Simulation summary

Compound & Symmetry & Case & Method & Result \\
\hline
Fe₄AlSi₃ & P4/mmm & - & DFT-r2SCAN & volume 10.4 Å³ per atom \\
ordered CaCd₀.₅Zn₀.₅S₂ & I4̄2m & - & DFT-r2SCAN & volume 26.3 Å³ per atom \\
Mg2Sn3O8 & P63mc & - & DFT-HSE06 & magnetic moment 0.00 μB per atom \\
pyrochlore Y₂Ti₂O₇ & Fd3̄m & - & derived from HSE06, and from the study of doping limits (r2SCAN, against HSE06's band edges) & span between the two doping limits 2.51 eV \\
Sr8Y3Cu8MnNb4O32 & P1 & - & r2SCAN+U & bulk modulus 133 GPa \\
LiCr(CO₃)₂ & R3̄ & - & r2SCAN+U (on a learned potential's structures, which DFT didn't relax again where its forces were small, with any size correction from that potential's own relaxations) & migration barrier for interstitial Cu along the easiest path 0.707 eV \\
Mo₃FeB₃ & Cmcm & - & DFT-r2SCAN & formation energy -0.44 eV per atom \\
Zr₆ZnO & P1̄ & (121) face & RPBE & adsorption energy of H by RPBE -1.15 eV \\